GGA-PBE gives WTa (space group Cmmm) ((100) plane strained biaxially by -3.6%, remaining dimensions unchanged) a mean density of states in a window of roughly ±0.2 eV centred on EF of 0.625 states/eV per atom, a mean magnitude of the group velocity on the Fermi surface of 7.297 10⁵ m/s, an energy relative to the unstrained structure of 82.00 meV/atom and an average of the two in-plane principal stresses (tension taken as positive) of -23.77 GPa.

r²SCAN predicts that TaNb3C3 (space group R3m) (+0.5% biaxial strain in the (0001) plane) has a mean density of states in a window of roughly ±0.2 eV centred on EF of 0.285 states/eV per atom, an energy relative to the unstrained structure of 1.083 meV/atom and an average of the two in-plane principal stresses (tension taken as positive) of 2.776 GPa.